Calculated properties

antipolar orthorhombic (Pbca) ZrO2 with Ba on 3.12% of the cation sites and compensating vacancies on 1.56% of the O sites, clamped to the polar phase's (001) plane at +2% biaxial strain, in its own lowest orientation, one quasi-random Zr31BaO63 cell by r²SCAN+rVV10 -> effective coordination number of Ba 7.3, mean bond length of Ba 2.649 Å, effective coordination number of Zr 6.6, mean bond length of Zr 2.155 Å, effective coordination number of O 3.3, mean bond length of O 2.154 Å
Ba-doped tetragonal (P42/nmc) HfO2 with Ba on 3.12% of cation sites and compensating vacancies on 1.56% of O sites, clamped to the polar phase's (111) plane at 0% biaxial strain, in its own lowest orientation, one quasi-random Hf31BaO63 cell by r²SCAN+rVV10 (remark: the tetragonal cell is distorted, and is tetragonal only on average) -> effective coordination number of Ba 8.5, mean bond length of Ba 2.628 Å, effective coordination number of Hf 6.8, mean bond length of Hf 2.139 Å, effective coordination number of O 3.4, mean bond length of O 2.143 Å